Computed values

* TlPO3 (P21/c): DFT-r2SCAN nearest neighbours (P–O) 1.49 Å, nearest neighbours (Tl–O) 2.86 Å
* NaErS2 (R-3m), positive charge carriers (holes): DFT-HSE06 Seebeck coefficient at 900 K (doping 1e+18 per cm³) 754 μV/K, Seebeck coefficient at 900 K (doping 1e+19 per cm³) 556 μV/K, Seebeck coefficient at 900 K (doping 1e+20 per cm³) 360 μV/K, Seebeck coefficient at 900 K (doping 1e+21 per cm³) 177 μV/K
* BaGa(BO3)F2 (P63/m), negative charge carriers (e⁻): r2SCAN with spin–orbit coupling Seebeck coefficient at 900 K (doping 1e+18 per cm³) -548 μV/K, Seebeck coefficient at 900 K (doping 1e+19 per cm³) -351 μV/K, Seebeck coefficient at 900 K (doping 1e+20 per cm³) -169 μV/K
* BaNiTeO6 (P312): r2SCAN+U vibrational free energy (50 K) 72 meV/atom, vibrational free energy (100 K) 70 meV/atom, vibrational free energy (200 K) 61 meV/atom, vibrational free energy (298 K) 45 meV/atom, vibrational free energy (600 K) -38 meV/atom, vibrational free energy (1000 K) -203 meV/atom
* PrNbO4 (C2/c), at 300 K: DFT-r2SCAN lattice thermal conductivity (a) 3.7 W/(m K), lattice thermal conductivity (b) 3.0 W/(m K), lattice thermal conductivity (c) 4.2 W/(m K)
* Ti5Ge4 (Pnma): DFT-r2SCAN mean phonon frequency (Ti) 231 cm-1, mean phonon frequency (Ge) 188 cm-1
* LaGaIrO6 (P-31c): DFT-r2SCAN nearest neighbours (Ir–O) 1.93 Å, nearest neighbours (Ga–O) 1.98 Å, nearest neighbours (La–O) 2.44 Å
* IrPTe (Pbca): r2SCAN with spin–orbit coupling (remark: The undoped crystal's own electrons and holes change the coefficient by 10 μV/K or more up to 10¹⁸ per cm³ at 900 K, and the second set's often at heavier doping and lower temperature too. Those values hang on the gap, and on giving electrons and holes the same relaxation time. r2SCAN usually makes a gap too narrow. HSE06 gives these bands a gap of 1.54 eV) undoped Seebeck coefficient with scattering by density of states (600 K) -452 μV/K, undoped Seebeck coefficient with scattering by density of states (900 K) -301 μV/K
* Ag2NiFeF7 (Imma): r2SCAN+U and HSE06 strongest infrared line 501 cm-1, strongest infrared line's intensity 589 km/mol, total infrared intensity 2924 km/mol, highest polar longitudinal frequency 585 cm-1
* Rb2MgFeH6 (P-3m1): DFT-r2SCAN (remark: without LO-TO splitting) top optical phonon 1563 cm-1
* Zn3Te2Se (Cc): r2SCAN and r2SCAN+rVV10 (remark: signs depend on the cell's orientation) Pockels coefficient (r33) 3.68 pm/V, Pockels coefficient (r21) 2.56 pm/V, Pockels coefficient (r62) 2.56 pm/V, Pockels coefficient (r11) -2.55 pm/V, Pockels coefficient (r42) -1.81 pm/V, Pockels coefficient (r51) -1.80 pm/V
* KSbS2 (C2/c): r2SCAN+rVV10 highest phonon frequency 346 cm-1, highest longitudinal phonon frequency at gamma 346 cm-1, mean phonon frequency 162 cm-1, Debye temperature of the mean phonon frequency 311 K, widest phonon gap 27 cm-1, zero point energy 30.1 meV/atom
* ordered Cs0.5Li0.5Cl (P4/nmm): r2SCAN+rVV10 rms displacement at 298 K (Cs, c) 0.152 Å, rms displacement at 298 K (Cs, perpendicular to c) 0.161 Å, rms displacement at 298 K (Li, c) 0.148 Å, rms displacement at 298 K (Li, perpendicular to c) 0.183 Å, rms displacement at 298 K (Cl, c) 0.157 Å, rms displacement at 298 K (Cl, perpendicular to c) 0.159 Å
* C15 ZrMo2 (Fd-3m): DFT-r2SCAN electron phonon coupling lambda 0.29, three lowest branches share of lambda 24 %, superconducting temperature 0.00 K, superconducting temperature anisotropic 0.00 K, Sommerfeld coefficient with phonon enhancement 4.6 mJ/(K² mol of formula units), states of both spins at Fermi level 0.50 per eV per atom; vs experiment: superconducting temperature 0.125 K (C-15)
* Sc3Se2S (Immm): DFT-r2SCAN highest mode slope 5.2 cm-1/GPa, highest mode Gruneisen parameter 1.28, least Gruneisen parameter of modes from 50 cm-1 -0.3, bulk modulus 89 GPa
* ZrS2 (R-3m), holes: HSE06 with spin–orbit coupling Seebeck coefficient at 900 K (doping 1e+18 per cm³) 705 μV/K, Seebeck coefficient at 900 K (doping 1e+19 per cm³) 507 μV/K, Seebeck coefficient at 900 K (doping 1e+20 per cm³) 310 μV/K, Seebeck coefficient at 900 K (doping 1e+21 per cm³) 133 μV/K